DFT results

Within MACE-MPA-0 (machine-learned potential), ZrHfCS (No. 160) (remark: without LO-TO splitting) is found to have a highest-frequency Γ mode without LO–TO splitting of 476 cm-1.
Within DFT-PBEsol, Zn3Cu2Ag (No. 123) (remark: without LO-TO splitting) is found to have a highest-frequency Γ mode without LO–TO splitting of 215 cm-1.
Within EAM (force field), Ag5Cu3 (I4mm) (remark: without LO-TO splitting) is found to have a highest-frequency Γ mode without LO–TO splitting of 212 cm-1.
Within SevenNet-0 (machine-learned potential), Ta2NbVN4 (P-6m2) (remark: without LO-TO splitting) is found to have a highest-frequency Γ mode without LO–TO splitting of 594 cm-1.
Within SevenNet-l3i5 (machine-learned potential), MnIr4 (I4/m) (remark: not the ground state; without LO-TO splitting) is found to have a highest-frequency Γ mode without LO–TO splitting of 222 cm-1.
AuPtScMg (No. 216) was studied in MACE-MPA-0 (machine-learned potential) (remark: without LO-TO splitting), where its highest-frequency Γ mode without LO–TO splitting equals 232 cm-1.
Within DFT-PBEsol, ScY4S4 (No. 87) (remark: without LO-TO splitting) is found to have a highest-frequency Γ mode without LO–TO splitting of 329 cm-1.
Mg5AgSn4 (P4/mmm) was studied in PET-OMAD-S (machine-learned potential) (remark: without LO-TO splitting), where its highest-frequency Γ mode without LO–TO splitting equals 218 cm-1.
Within DFT-PBEsol, Al2Cu3Au2 (No. 12) (remark: without LO-TO splitting) is found to have a highest-frequency Γ mode without LO–TO splitting of 334 cm-1.
NiMn2Cr (No. 225) was studied in MEAM (force field) (remark: without LO-TO splitting), where its highest-frequency Γ mode without LO–TO splitting equals 271 cm-1.
Within DFT-r2SCAN, FeCr4 (No. 12) (remark: doubtful; without LO-TO splitting) is found to have a highest-frequency Γ mode without LO–TO splitting of 318 cm-1.
Within MACE-MPA-0 (machine-learned potential), SnTa2O6 (No. 12) (remark: without LO-TO splitting) is found to have a highest-frequency Γ mode without LO–TO splitting of 792 cm-1.
Nb2PtSe6 (No. 12) was studied in rVV10 (remark: without LO-TO splitting), where its highest-frequency Γ mode without LO–TO splitting equals 273 cm-1.
Fe3CoNi6 (P21/m) was studied in MEAM (force field) (remark: without LO-TO splitting), where its highest-frequency Γ mode without LO–TO splitting equals 290 cm-1.
MoW2Ta (No. 44) was studied in DFT-PBEsol (remark: without LO-TO splitting), where its highest-frequency Γ mode without LO–TO splitting equals 249 cm-1.
Within rVV10, In8Te2Se3S3 (Cm) (remark: without LO-TO splitting) is found to have a highest-frequency Γ mode without LO–TO splitting of 260 cm-1.